compound & symmetry & system & functional & remark & result \\
\hline
AlAs & F-43m & 60° perfect dislocation, Burgers vector 1/2⟨110⟩, line along ⟨110⟩, glide plane (111), core structure: glide set, with a 5/7 ring and a single period, dipole array with cores 20 Å apart & r2SCAN & not checked against measurements & E_core (r_c = b, mean of Al and As cores) 0.410 eV/Å; average dislocation energy per unit length for the aluminum and arsenic cores, core and elastic terms included 1.042 eV/Å; elastic energy prefactor Kb²/(4π) of the dislocation line 0.446 eV/Å; dislocation excess volume per unit length (average of Al and As cores) 0.6 Å³/Å \\
GaSb & F-43m & Shockley partial with its Burgers vector at 90° to the dislocation line, Burgers vector 1/6⟨112⟩, line along ⟨110⟩, glide plane (111), core structure: glide set, with the single-period reconstruction, dipole array with cores 21 Å apart & r2SCAN & not checked against measurements; the cell has little or no gap, so it may not be converged & E_core (r_c = b, mean of Ga and Sb cores) 0.130 eV/Å; total energy per unit length of dislocation line, E_core + E_el + E_SF, Ga/Sb core average 0.449 eV/Å \\
BAs & F-43m & perfect screw dislocation, Burgers vector 1/2⟨110⟩, line along ⟨110⟩, core structure: glide set, reconstructed with a double period, dipole array with cores 17 Å apart & r2SCAN & not checked against measurements & core energy for a core radius of one Burgers vector 0.673 eV/Å; total dislocation energy per unit length, core plus elastic 1.456 eV/Å; elastic energy prefactor Kb²/(4π) of the dislocation line 0.751 eV/Å; ΔV/L of the dislocation 2.8 Å³/Å \\
AlSb & F-43m & 90° Shockley partial, Burgers vector 1/6⟨112⟩, line along ⟨110⟩, glide plane (111), core structure: glide set, with the single-period reconstruction, dipole array with cores 21 Å apart & r2SCAN & not checked against measurements; the cell has little or no gap, so it may not be converged & E_core (r_c = b, mean of Al and Sb cores) 0.189 eV/Å; total energy per unit length of dislocation line, E_core + E_el + E_SF, Al/Sb core average 0.491 eV/Å \\
InN & P6_3mc & TSD with Burgers vector 1c, Burgers vector [0001], line along [0001], core structure: double 6 ring, with its middle columns unbonded, dipole array with cores 21 Å apart & r2SCAN & not checked against measurements; the cell has little or no gap, so it may not be converged & core energy for a core radius of one Burgers vector 2.114 eV/Å; total dislocation energy per unit length, core plus elastic 2.695 eV/Å \\
InAs & F-43m & extrinsic Frank partial, b = 1/3⟨111⟩, line direction ⟨110⟩, stacking fault on (111), lowest-energy core structure found, dislocation dipole array with core separation 22 Å & r2SCAN & not checked against measurements; the cell has little or no gap, so it may not be converged & E_core (r_c = b, mean of As and In cores) 0.615 eV/Å; total energy per unit length of dislocation line, E_core + E_el + E_SF, As/In core average 0.780 eV/Å \\
Si & Fd-3m & undissociated screw dislocation, Burgers vector 1/2⟨110⟩, line along ⟨110⟩, core structure: glide set, reconstructed with a double period, dipole array with cores 19 Å apart & r2SCAN & not checked against measurements & core energy for a core radius of one Burgers vector 0.418 eV/Å; total dislocation energy per unit length, core plus elastic 0.927 eV/Å; elastic energy prefactor Kb²/(4π) of the dislocation line 0.483 eV/Å; ΔV/L of the dislocation 1.7 Å³/Å \\
AlP & F-43m & Lomer edge dislocation, Burgers vector 1/2⟨110⟩, line along ⟨110⟩, glide plane (001), core structure: 5/7 ring, dipole array with cores 19 Å apart & r2SCAN & not checked against measurements; the crystal between the cell's cores is strongly sheared & E_core (r_c = b, mean of Al and P cores) 0.389 eV/Å; average dislocation energy per unit length for the aluminum and phosphorus cores, core and elastic terms included 1.252 eV/Å; elastic energy prefactor Kb²/(4π) of the dislocation line 0.559 eV/Å; dislocation excess volume per unit length (average of Al and P cores) 1.8 Å³/Å \\
InP & F-43m & Shockley partial with its Burgers vector at 30° to the dislocation line, Burgers vector 1/6⟨112⟩, line along ⟨110⟩, glide plane (111), core structure: glide set, with its core atoms paired along the line, dipole array with cores 20 Å apart & r2SCAN & not checked against measurements & E_core (r_c = b, mean of In and P cores) 0.143 eV/Å; total energy per unit length of dislocation line, E_core + E_el + E_SF, In/P core average 0.340 eV/Å; elastic energy prefactor Kb²/(4π) of the dislocation line 0.104 eV/Å; dislocation excess volume per unit length (average of In and P cores) 1.3 Å³/Å \\
W & Im-3m & mixed edge-screw dislocation with b = 1/2⟨111⟩ and its line at 71° to the Burgers vector, b = 1/2⟨111⟩, line direction ⟨111⟩, slip plane (110), periodic dislocation dipole, core separation 22 Å & PBEsol & not checked against measurements & core energy for a core radius of one Burgers vector 0.699 eV/Å; total dislocation energy per unit length, core plus elastic 2.110 eV/Å; elastic energy prefactor Kb²/(4π) of the dislocation line 0.792 eV/Å; ΔV/L of the dislocation 3.0 Å³/Å \\
GaAs & F-43m & pure-edge Lomer dislocation with b = a/2⟨110⟩, Burgers vector 1/2⟨110⟩, line along ⟨110⟩, glide plane (001), core structure: 5/7 ring, dipole array with cores 20 Å apart & r2SCAN & not checked against measurements; the crystal between the cell's cores is strongly sheared & E_core (r_c = b, mean of As and Ga cores) 0.234 eV/Å; average dislocation energy per unit length for the arsenic and gallium cores, core and elastic terms included 1.047 eV/Å; elastic energy prefactor Kb²/(4π) of the dislocation line 0.529 eV/Å; dislocation excess volume per unit length (average of As and Ga cores) 3.5 Å³/Å \\
Ru & P63/mmc & basal ⟨a⟩ edge dislocation, Burgers vector 1/3⟨11-20⟩, line along ⟨1-100⟩, glide plane (0001), dipole array with cores 23 Å apart & PBEsol & not checked against measurements; includes a splitting whose width the cell sets & core energy for a core radius of one Burgers vector 0.606 eV/Å \\